Calculated properties

We ran ωB97M-V/C-PCM//B3LYP-D4 on the aqueous cleavage of the Si-O bond of Si(OH)F2-OH by F⁻ (3 further explicit waters, etchant at 1 mol/L, associative path) (remark: this method missed its lab check) and found that its Gibbs energy of activation at 25 °C taken as the largest increase from the reactants or any preceding minimum is 76.9 kJ/mol and its log10 of the pseudo-first-order Eyring rate constant per bond in s⁻¹ at 25 °C and 1 mol/L etchant is -0.7.
We ran HISS on an interstitial H atom near the interface of a SiO2 layer on Si(001) (2.7 Å into the amorphous SiO2 from interface 1, bonded to 1 O at charge +1, bonded to 1 Si at charge -1, Fermi level at the VBM of Si, against H2 molecules) (remark: one site in one model; not checked against measurements) and found that its formation energy of the defect with charge q = 0 is 2.44 eV and its formation energy of the defect with charge q = -1 is 3.33 eV.
We ran rev-vdW-DF2 on atomic O on the Ni/Si-terminated NiSi(010) surface (axes b < a < c, the most weakly bound atom of an adsorbed layer of 5.2 O atoms/nm² (3 per cell), with the others left on the surface, most stable site) and found that its signed vertical distance of O above the clean slab's top atoms is 0.91 Å, its O–Si nearest-neighbour distance is 1.73 Å, its distance from O to its nearest O neighbor in the adlayer is 2.69 Å and its QTAIM charge of O is -1.53 e.
We ran PBE0-D3(BJ)/SMD//B3LYP-D4 on the aqueous cleavage of the Ti-N bond of Ti(OOH)(OH)2-NHTi(OH)3 (a cluster model of titanium nitride in peroxide) by acid hydrolysis with H3O⁺ (3 further explicit waters, etchant at 1 mol/L, hydrolysis) (remark: this method missed its lab check; the metal has fewer neighbors than in many solids, so may react far more easily than its film; the metal may hold too few waters; ωB97M-V's barriers on metals are below measured ones; forms with a further bridge, which can be much lower, were left out) and found that its Gibbs energy of activation at 25 °C taken as the largest increase from the reactants or any preceding minimum is 21.7 kJ/mol and its log10 of the pseudo-first-order Eyring rate constant per bond in s⁻¹ at 25 °C and 1 mol/L etchant is 9.0.
When gaseous GeCl(CH3)3 is calculated with ωB97X-D3(BJ), the electric dipole moment is 2.94 D.
We ran harmonic transition-state theory on optB88-vdW//rev-vdW-DF2 on the reaction Ti(N(CH3)2)2Cl2* → Ti(N(CH3)2)2Cl* + Cl* on Al-terminated Al3Ti(110) precovered with 2.9 N(CH3)2 per nm² (1.4 nm² cell) (remark: the same calculation in rev-vdW-DF2 missed its lab check on clean surfaces' barriers; the layer rearranges into a higher form than its reference, and a lower one may exist; the barrier may be too high, as the path starts above the reactants' lowest state; the program warned about an electronic state; may be too fast, as any rise to the separated fragments isn't counted) and found that its base-10 logarithm of the forward reaction rate constant in s⁻¹ at 200 °C is 5.5, its base-10 logarithm of the forward reaction rate constant in s⁻¹ at 300 °C is 6.6 and its base-10 logarithm of the forward reaction rate constant in s⁻¹ at 400 °C is 7.4.
When a Si dangling bond (backed by two Si and one Ge) near the interface of HfO2/SiO2 on Si0.5Ge0.5(001) strained to Si (0.5 Å into the Si0.5Ge0.5 from interface 1, the upper (001) face of Si0.5Ge0.5 against SiO2, total charge 0, reaction: Si• + H2 → Si-H + H) is calculated with r2SCAN+rVV10 (remark: one path at one site in one model; the bonds that change differ from those named; the same calculation in HSE06 missed its lab check), the reaction energy for infinitely separated reactants and products is 1.18 eV.
When gaseous As(NH2)3 (name: triaminoarsine) is calculated with binary-encounter-Bethe (BEB) theory on G0W0 levels//ωB97X-D3(BJ) (remark: not checked against measurements), the Maxwellian-averaged ionization rate coefficient at an electron temperature of 2 eV is 4.8e-16 m³/s, the Maxwellian-averaged ionization rate coefficient at an electron temperature of 3 eV is 3.4e-15 m³/s, the Maxwellian-averaged ionization rate coefficient at an electron temperature of 5 eV is 1.9e-14 m³/s and the Maxwellian-averaged ionization rate coefficient at an electron temperature of 10 eV is 9.3e-14 m³/s.
We ran r2SCAN meta-GGA on a Co-on-C substitution (Co_C) in beta-SiC (charge +2, 1 unpaired electron, Co relaxed off the site, like an interstitial beside a vacancy) and found that its Co displacement from the ideal lattice site is 1.36 Å.
We ran RPBE + defect scattering theory on the B-vacancy pair (B_i–v_Ta) in hexagonal TaSi2 in P6222, hexagonal (in a hole beside the vacant site) (remark: not checked against measurements) and found that its direction-averaged residual resistivity per atomic percent in the dilute limit is 74.5 μΩ cm per at.%.
When a Sb-on-Ga substitution (Sb_Ga) in beta-Ga2O3 in C2/m, monoclinic (charge +1, spin 1/2, on the Ga site with 6 O at a mean 2.00 Å, about Cs symmetry, nucleus: Ga with 4 O at 1.82 to 1.86 Å, 3.37 Å from the atom with the most spin, mean of 2 alike) is calculated with HSE06 hybrid DFT (remark: this charge is never the stable one; the isotropic part lacks core polarization), the ⁶⁹Ga principal hyperfine coupling constant (smallest in magnitude) is 35.2 MHz, the gallium-69 hyperfine parameter along the principal axis of second-strongest coupling is 35.6 MHz and the ⁶⁹Ga A-tensor eigenvalue of largest magnitude is 41.1 MHz.
When cobalt impurity atoms dissolved in cubic RhAl in Pm-3m, cubic (rich limits set by the pure elements or spontaneous vacancies, ignoring other compounds) is calculated with PBEsol on r2SCAN geometries (remark: the same calculation in r2SCAN missed its lab check; this route is in doubt), the equilibrium activation energy for diffusion by the Rh vacancy mechanism, relative to its most stable site (Rh-rich limit) is 6.36 eV and the Al-rich equilibrium activation enthalpy of diffusion via V_Rh, with its most stable site as the zero of energy is 3.49 eV.
We ran r2SCAN+rVV10 on reconstructed hydroxylated tetragonal SrTiO3(001) with SrO termination, μ2-OH bridging two Sr plus lattice OH, after substitution of 3.3 OH/nm² by Br (1.21 nm² cell) and found that its vacuum level shift relative to the unmodified surface, referenced to the electrostatic potential deep in the slab is 2.88 eV.
When the reaction GeH2(g) + Cl* → GeH2Cl* (insertion in a surface bond) at a surface Si atom on Cl-covered Si(111) (1.15 nm² cell) is calculated with r2SCAN+rVV10 (remark: not checked against measurements; the saddle covers only part of the step; the saddle may be that of another motion), the E_a (from the adsorbed state) is 0.19 eV, the transition state energy E_TS referenced to the non-interacting reactants is -0.15 eV, the reverse barrier is 1.69 eV and the largest energy rise from any state to any later state along the reaction coordinate is 0.19 eV.
We ran PBEsol ΔSCF on r2SCAN+rVV10 geometries on an N atom (bonded to 2 H and N, and to Zn of the surface; donating an H bond to O; one of 2 alike) of intact adsorbed N2H4 on hydroxylated w-ZnO(0001) with a bridging OH coverage of 5.6 nm⁻² (coverage 0.92 per nm²) (remark: the slab has an unscreened polarization field; the slab's own field lowers the top's lines by roughly 0.2 eV against the substrate's; a bond of the surface opens) and found that its N 1s binding energy (referenced to the vacuum level of the adsorbate-free surface, calibrated to one measured line) is 404.19 eV.
We ran rev-vdW-DF2 on HCl adsorbed on the Si-terminated CoSi2(111) surface pre-covered by 9.0 Cl nm⁻² (1.12 nm² cell) (remark: the surface itself rearranges; may include a further rebuilding of the surface) and found that its Bader net charge Q_ads is -0.01 e, its ΔΦ_ads is 0.34 eV and its highest harmonic vibrational frequency of the adsorbate is 2801 cm^-1.
We ran LDA on PBEsol geometries on randomly distributed Si vacancies in orthorhombic YSi in Cmcm, orthorhombic (6.2 per 100 lattice sites, or 12% of the Si sites, begun with parallel moments) (remark: relaxed without spin) and found that its average local moment magnitude is 0.00 μB and its largest local magnetic moment magnitude is 0.00 μB.
When the H-H pair (H_i–H_i) in cubic Sc2O3 (charge 0, C1 symmetry, local vibrational mode: the 2nd highest of 4, a rattling of H2 mixed with its rotation, which is far from harmonic) is calculated with r2SCAN meta-GGA (remark: the structure may be metastable in r2SCAN), the fraction of the mode's kinetic energy on the other of the two defect H atoms is 0.85, the proportion of the vibrational mode's kinetic energy carried by one atom of the defect's hydrogen pair is 0.13 and the tilt of the oscillation direction away from ⟨110⟩ for the other H atom of the defect complex is 24 °.
We ran PBEsol ΔSCF on r2SCAN+rVV10 geometries on an N atom (bonded to 3 C; one of 2 alike) of intact adsorbed 1,3-dimethylimidazol-2-ylidene on amorphous SiO2 with 4.1 F per nm² (coverage 0.69 per nm²) (remark: its lab check passed, but had no case like this; one small patch, and a learned potential made the glass; the surface is metastable, as it has a lower form) and found that its N 1s binding energy (referenced to the vacuum level of the adsorbate-free surface, calibrated to one measured line) is 407.32 eV.
We ran HISS on chlorine substituting for oxygen in amorphous InGaZnO4 with a low density of 5.24 g/cm³ (at an O site originally bonded to Ga at 1.82 Å, Zn at 1.90 Å, In at 2.11 Å) (remark: a learned potential made the glass; not checked against measurements; one site in one model) and found that its Fermi level, counted upwards from the conduction band minimum, at which the ion takes two electrons and parts into a neutral O vacancy and a distant ion (charge +1) is -0.45 eV.
We ran ωB97M-V/SMD//B3LYP-D4 on the aqueous cleavage of the Sn-O bond of Sn(CH3)(OH)2-OSn(OH)2CH3 (a cluster model of a tin-oxo resist) by H2PO4⁻ (3 further explicit waters, etchant at 1 mol/L, a path on which the metal first binds the new group) (remark: this method missed its lab check; the change with temperature is unreliable; rough, as its top isn't a saddle; the metal has fewer neighbors than in many solids, so may react far more easily than its film; the metal may hold too few waters; ωB97M-V's barriers on metals are below measured ones; forms with a further bridge, which can be much lower, were left out) and found that its Gibbs energy of activation at 80 °C taken as the largest increase from the reactants or any preceding minimum is 22.7 kJ/mol, its log10 of the pseudo-first-order Eyring rate constant per bond in s⁻¹ at 80 °C and 1 mol/L etchant is 9.5, its Gibbs energy of activation at 160 °C taken as the largest increase from the reactants or any preceding minimum is 22.8 kJ/mol and its log10 of the pseudo-first-order Eyring rate constant per bond in s⁻¹ at 160 °C and 1 mol/L etchant is 10.2.
When polar orthorhombic Hf0.5Zr0.5O2 (space group Pca2_1) with 3.12% of the cations replaced by Ca and 6.25% by Ta (stress-free, one quasi-random Zr15Hf14Ta2CaO64 cell, uniform polarization reversal through the tetragonal structure) is calculated with HSE06 on r2SCAN+rVV10 geometries, the computed electronic band gap (at the transition state) is 5.6 eV.
We ran r2SCAN+rVV10 on the etch step (*N)2(*NH)SiF + HF(g) + NH3(g) → (*N)2SiF2···*NH2 + NH3(g) (HF adding across the Si-N back bond (to *NH), with NH3 as the proton's relay) on (0001) surface of β-Si3N4 with 6.0 OH nm⁻² and 6.0 NH nm⁻² (1.50 nm² cell) (remark: not checked against measurements; a proton is already shared or passed in the adsorbed state; the surface is metastable, as it has a lower form) and found that its joint adsorption energy of both molecules prior to reaction, with negative values for bound states is -1.53 eV.
When a W-on-Si substitution (W_Si) in orthorhombic RhSi in Pnma, orthorhombic is calculated with optB86b-vdW on r2SCAN geometries (remark: not checked against measurements), the dissolution energy of W with elemental bulk W and Si as reference states is 3.46 eV.
We ran r2SCAN meta-GGA on an In atom (neighbours O at 2.06, 2.13, 2.13, 2.18, 2.22 and 2.30 Å; nearest metal In at 3.16 Å) in indium gallium oxide (amorphous, 2 In per 1 Ga) (defect-free, quenched sample 7) (remark: not checked against measurements; a learned potential made the glass) and found that its In 1s XPS binding energy shift (initial-state approximation) referenced to the mean of all In sites in the defect-free film is -0.30 eV.
When a struck P lattice atom in cubic GaP in F-43m, cubic (bonded to 4 Ga, 144-atom cell at 0 K, kicked along [-0.08 -1 -0.75], 33° from pointing at a bonded neighbour, on a line that passes 0.6 Å from the P atom 3.8 Å ahead) is calculated with r2SCAN molecular dynamics, the greatest distance of the primary recoil atom from its original site for an initial kinetic energy of 20.6 eV is 6.00 Å.
When Ar trapped at a vacancy in Pt in Fm-3m (Ar next to 12 Pt) is calculated with r2SCAN meta-GGA (remark: run without spin, though r2SCAN would give the crystal moments), the partial charge on argon from Bader analysis is -0.05 e and the Bader atomic volume of argon is 13.5 Å³.
When an excess carbon atom in a-Ru72B28 (in one cell, at the highest saddle of the easiest endless path, with nearby atoms Ru 1.87, Ru 1.91, Ru 1.96, Ru 2.22 Å away, without zero-point energy) is calculated with PBEsol on rescaled r2SCAN geometries (remark: not checked against measurements; for H in metallic glasses such barriers are mostly above the measured ones; a learned potential made the glass), the activation energy for carbon permeation per atom, relative to diamond is 1.96 eV.
When interstitial H (charge +1; 6.8 Å into the amorphous In3GaZn2O8 from the interface; nearest its centre are H at 0.0 Å, O at 1.0 Å and O at 1.7 Å) in a stack of bilayer of a-Al2O3 on top of a-In3GaZn2O8 is calculated with PBEsol on HSE06 geometries (remark: atoms' shifts narrowly missed their lab check; one small model of the interface), the O 1s ΔBE due to the defect (initial state, single atom, r = 1.0 Å from the defect centre) is 1.74 eV, the O 1s ΔBE due to the defect (initial state, single atom, r = 1.7 Å from the defect centre) is 0.51 eV, the Zn 2p ΔBE due to the defect (initial state, single atom, r = 2.4 Å from the defect centre) is 0.67 eV, the In 3d ΔBE due to the defect (initial state, single atom, r = 2.5 Å from the defect centre) is 0.49 eV, the O 1s ΔBE due to the defect (initial state, single atom, r = 2.6 Å from the defect centre) is 0.19 eV and the O 1s ΔBE due to the defect (initial state, single atom, r = 2.7 Å from the defect centre) is 0.37 eV.
When a N-on-O substitution (N_O) in B-Nb2O5 in C2/c, monoclinic (on the 8f site with 2 Nb neighbours at a mean 1.94 Å) is calculated with HSE06 hybrid DFT (remark: this charge state isn't settled), the nearest-neighbor N-O distance (charge state +7) is 1.20 Å, the distance of the N atom from the lattice site, charge +7 is 2.71 Å, the nearest-neighbor N-O distance (charge state +5) is 1.20 Å, the distance of the N atom from the lattice site, charge +5 is 1.78 Å, the nearest-neighbor N-Nb distance (charge state -1) is 1.76 Å and the distance of the N atom from the lattice site, charge -1 is 0.04 Å.
We ran ωB97M-V/SMD//B3LYP-D4 on the second transition state in the aqueous cleavage of the Si-N bond of Si(NHSiH3)2(NH2)-NH2 (a cluster model of silicon nitride) by H2PO4⁻ (3 further explicit waters, etchant at 1 mol/L, associative path; at this point: H transfer) and found that its bond order (Wiberg) of the Si–N linkage to the departing fragment is 0.39, its IAO charge on the central Si atom is 1.72 e and its IAO atomic charge on the departing N atom is -0.77 e.
When the ligand redistribution HfH(CH3O)3(g) + AlH3(g) → HfH2(CH3O)2(g) + AlH2(CH3O)(g) is calculated with transition-state theory with Eckart tunneling on PW6B95-D3(BJ)//ωB97X-D3(BJ) (remark: not checked against measurements; in ωB97M-V at 300 °C it's limited by the products' separation, so only an upper bound; overstated, as the saddle lies below the reactants; the pair may be trapped as a complex), the log10 of the bimolecular rate constant in cm³/(molecule·s) at 100 °C (high-pressure limit) is -14.4, the log10 of the bimolecular rate constant in cm³/(molecule·s) at 200 °C (high-pressure limit) is -12.8, the log10 of the bimolecular rate constant in cm³/(molecule·s) at 300 °C (high-pressure limit) is -11.7 and the log10 of the bimolecular rate constant in cm³/(molecule·s) at 400 °C (high-pressure limit) is -11.0.